Computed values

Within r2SCAN+rVV10, C8H8Cl4N4Zn (Cmcm, no. 63) is found to have a 11 component of the elastic stiffness tensor in Voigt notation of 46.4 GPa, a 12 component of the elastic stiffness tensor in Voigt notation of 12.8 GPa, a 13 component of the elastic stiffness tensor in Voigt notation of 14.2 GPa, a 22 component of the elastic stiffness tensor in Voigt notation of 23.6 GPa, a 23 component of the elastic stiffness tensor in Voigt notation of 17.4 GPa and a 33 component of the elastic stiffness tensor in Voigt notation of 22.4 GPa.
AgPtScO4 (Imma, no. 74) was studied in r2SCAN, where its energy above the convex hull equals 91 meV/atom, its E_coh equals 5.05 eV atom⁻¹, its calculated density equals 7.53 g/cm³ and its E_form (SOC) equals -1.644 eV atom⁻¹.
ordered La2Se0.5S2.5 (Immm, no. 71) was studied in r2SCAN+rVV10, where its theoretical bandgap equals 1.13 eV.
Within r2SCAN+rVV10, GeOSe (P21/c) is found to have a dE_g/dP of -205 meV/GPa, a theoretical volumetric deformation potential of the energy gap of 2.87 eV, a theoretical hydrostatic deformation potential of the lowest direct gap (dE/d ln V) of 3.47 eV and a bulk modulus under hydrostatic loading of 14.0 GPa.